Calculated properties

BeBr₃Ga (P2₁/c)
functional: DD-r²SCANH with spin-orbit coupling
DD-r²SCANH direct–fundamental gap difference E_g,dir − E_g: 0.00 eV

cadmium cyanamide (CdCN₂) (R3̄m)
functional: hybrid DFT (HSE06)
calculated minimum vertical gap between the valence and conduction bands: 3.75 eV
calculated electronic band gap E_g with SOC included: 3.62 eV

O₃RaTa (210) (Pm3̄m)
functional: r²SCAN+rVV10
surface energy: 1.46 J m⁻²

MoSe₁₄Ta₃V₃ (R3)
functional: r²SCAN+D4
bulk modulus B_0: 39 GPa

IrN₈Ni₃Se₈Zr₈ (011̄2) (R3̄m)
functional: DFT (r2SCAN)
ionization potential: 5.33 eV

CsRb(SH)(SeH) (Pm)
functional: evGW0 from r²SCAN
smallest direct gap from eigenvalue self-consistent GW0: 5.66 eV

lithium magnesium phosphate (LiMgPO₄) (R3)
functional: DFT (r2SCAN)
bulk modulus B_0: 78 GPa

cesium orthotitanate (Cs₄TiO₄) (P4₂/nmc), (110) face
functional: DFT (r2SCAN)
ionization potential: 2.90 eV

Cl₈In₂Mn₃ (P6₃/mmc)
functional: r²SCAN+rVV10
weighted surface energy of the Wulff shape: 0.17 J m⁻²
area fraction of the dominant facet family in the Wulff shape: 53 %
equilibrium crystal shape (ECS) flatness: 2.22
elongation of the equilibrium crystal shape: 1
E_f of a 5 nm nanoparticle: -1.389 eV per atom

Ga7As3O18 (P21/c)
functional: r²SCAN+rVV10
volume per atom: 9.5 Å^3/atom

EuRu2P2 (I4/mmm)
functional: DFT (r2SCAN)
D_calc: 7.95 g/cm³
cohesive energy per atom: 5.40 eV per atom
N(E_F): 0.45 per eV per atom

AuLa₆Te₅ (P3̄m1)
functional: r²SCAN+D4
calculated bandgap energy: 0.00 eV

As₂F₆Hg₆S₂Si (P3m1)
functional: r²SCAN+rVV10
bulk modulus B_0: 23 GPa

CsRh4GeSiAs (P4/nmm)
functional: DFT (r2SCAN)
bulk modulus B_0: 62 GPa

AsCo₃ (Fm3̄m)
functional: DFT (r2SCAN)
formation enthalpy: 0.07 eV per atom

BiLiSr₄Te₃ (P4/nmm)
functional: r²SCAN+rVV10
total magnetic moment per atom: 0.00 Bohr magnetons per atom